Computed values

crystal	space group	system	functional	remark	result
diamond (C)	-	Ni at a substitutional site, net spin 1 μB at charge +1 and 2 μB at charge 0	HISS	the spin is unsure; this method missed its lab check	(0/+1) level relative to the valence band maximum 1.55 eV; (0/+1) level's depth below the conduction band minimum 4.47 eV
anatase TiO₂ supercell of 8 formula units with 2 Ti replaced by Lu and 1 O vacancy	-	lowest arrangement found, stress-free, space group P1, the ideal anatase cell's axes a ≤ b, single domain at 0 K and fixed strain	DFT-PBEsol	the same calculation in r2SCAN+rVV10 missed its lab check; the anatase cell is probably only metastable; the anatase cell is partly reconstructed	average total (electronic + ionic) dielectric constant 20.3; static dielectric constant along a 16.7; static permittivity εb 23.4; static dielectric constant along c 20.7
polar Pca2₁ orthorhombic Hf₀.₅Zr₀.₅O₂	-	(001) film at -2% biaxial strain, one quasi-random Hf16Zr16O64 cell	r2SCAN+rVV10	-	average Born effective charge of Hf 5.25 e; average Born effective charge of Zr 5.34 e; average Born effective charge of O -2.65 e
regular Al-O bond near the interface of Al2O3 on As-terminated In0.5Ga0.5As(001)	-	1.0 Å into the amorphous Al2O3 from interface 1, the upper As-terminated (001) face of In0.5Ga0.5As against Al2O3, total charge 0, reaction: Al-O + HF → Al-F + H-O	hybrid DFT (HSE06)	one path at one site in one model; the bonds that change differ from those named; not checked against measurements	EIS − E(site⁰) − E(HF, gas) -0.07 eV; energy at the top of the minimum-energy path relative to the unreacted neutral site and isolated HF 1.05 eV; energy change from the isolated neutral site and gaseous HF to the final state 0.25 eV
amorphous Ga-Zn oxide (Ga:Zn = 2:1)	-	O atom (bonded to 3 Ga at 1.84 to 1.92 Å), defect-free, quenched sample 1	LAK on r2SCAN geometries	such values missed their lab check; a learned potential made the glass	¹⁷O quadrupole coupling C_Q (eQV_zz/h) 5.49 MHz
polar orthorhombic (Pca21) ZrO2 with Ga on 6.25% of the cation sites and compensating vacancies on 1.56% of the O sites	-	(001) film at 0% biaxial strain, one quasi-random Zr30Ga2O63 cell	r2SCAN+rVV10	not checked against measurements	a-axis length 5.261 angstrom; lattice constant b 5.051 angstrom; lattice parameter c 5.078 angstrom
reaction Ta(CH3)3Cl2(g) + 5 AlI3(g) → Ta(s) + 3 Al(CH3)I2(g) + 2 AlClI2(g) + 5/2 I2(g)	-	-	rev-vdW-DF2	this method missed its lab check, putting depositions too far uphill	E_elec(products) − E_elec(reactants) 3.25 eV; Gibbs free energy of reaction at 200 °C and 1 bar partial pressure of each gas 2.11 eV; Gibbs free energy of reaction at 300 °C and 1 bar partial pressure of each gas 1.87 eV; Gibbs free energy of reaction at 400 °C and 1 bar partial pressure of each gas 1.64 eV
InGaZnO₄ quenched into the amorphous state at 270 K ps⁻¹	-	O atom (neighbours Zn at 1.93 Å (which has 4 O), Zn at 2.05 Å (4 O), In at 2.18 Å (6 O), In at 2.39 Å (6 O); 2.59 Å from the defect) at an O vacancy (charge 0; the missing O was bonded to 1 In, 1 Ga and 2 Zn; nearest metals Ga at 1.5 Å, Zn at 1.8 Å, In at 2.3 Å, Zn at 2.6 Å and Ga at 3.4 Å)	r2SCAN with half a core hole	such values missed their lab check; a learned potential made the glass; the structure isn't a minimum in HSE06; includes a lasting rearrangement of the glass	O K-edge onset energy relative to that of the same atom in the defect-free cell -0.41 eV; centre-of-gravity shift of the O K-edge absorption spectrum with respect to the same atom in the defect-free cell -0.42 eV
isolated neutral Mg–Ni diatomic system	-	lowest electronic state found, relative to the separate atoms	scalar-relativistic r2SCAN	not checked against measurements	interatomic potential at 0.15 Å 11282.9 eV; interatomic potential at 0.2 Å 6448.4 eV; interatomic potential at 0.25 Å 4111.6 eV; interatomic potential at 0.3 Å 2706.9 eV; interatomic potential at 0.35 Å 1818.5 eV; interatomic potential at 0.4 Å 1261.5 eV
the gas-phase dissociation Nb(SiH3)F4 → Nb(SiH3)F3 + F	-	-	PBE0-D3(BJ)//ωB97X-D3(BJ)	not checked against measurements	D_0 5.11 eV
bare Rh(111)	-	O atom (in O2; bonded to O, and to Rh of the surface) of reacted O3 (split into O (on Rh) and O2 (on Rh)), coverage 1.01 per nm²	r2SCAN on r2SCAN+rVV10 geometries	other products may be lower	ground-state partial charge on O from Bader analysis -0.35 e; Bader charge of O with the core hole (hole charge included) -0.29 e; increase in the adsorbate's Bader electron population with the core hole (an overestimate of the charge transfer) 0.85
a-SiO₂ (4.1 OH/nm²)	-	band of the twist of CH2 bonded to C and Si (mixed with the rock of CH3 bonded to C; the higher in wavenumber of 2 such; one mode per cell) at the reacting site after the step O-H* + Si(nPr)(OMe)3 → O-Si(nPr)(OMe)2* + MeOH, 1.5 nm² cell	DFT-PBEsol	not checked against measurements; one small patch, and a learned potential made the glass; the product may have lower forms	IR intensity per cell from the dynamic dipole normal to the surface 4.2 km/mol
isolated neutral Al–Ni diatomic system	-	lowest electronic state found, head-on collision, by centre-of-mass energy	scalar-relativistic r2SCAN	not checked against measurements	internuclear separation at closest approach for E = 1000 eV 0.4467 angstrom; internuclear separation at closest approach for E = 3000 eV 0.2959 angstrom
ordered Ge₀.₂₅Si₀.₇₅	P4̄m2, #115	Pt incorporated on the Ge sublattice, an ordered alloy	r2SCAN with HSE06 band edges	this method missed its lab check on levels	no-phonon line energy for electron trapping by the defect in charge state +1 0.67 eV; Franck-Condon shift dFC for capture of an electron by a center of charge +1 0.14 eV; average phonon energy for electron capture in charge state +1 32 meV; S (Huang–Rhys, lower bound) for e⁻ capture at q = +1 4.3; classical barrier for nonradiative electron capture in the +1 charge state 0.52 eV; emission FWHM at 300 K for electron capture in charge state +1 0.21 eV
the gas-phase dissociative ionization e⁻ + SnCl3(NEt2) → SnCl2(NEt2) + Cl⁺ + 2 e⁻	-	-	B2GP-PLYP-D3(BJ)//ωB97X-D3(BJ)	not checked against measurements	thermochemical threshold Eth(0 K) 16.14 eV
hydroxyl-terminated monoclinic-phase HfO₂(001) carrying 7.6 bridging OH groups per nm², after 0.9 OH groups per nm² were each replaced by one Cl	-	reaction OH(surface) + HCl(g) → Cl(surface) + H2O(g), 1.05 nm² cell	r2SCAN+rVV10	not checked against measurements	mean reaction energy between zero coverage and this coverage 0.08 eV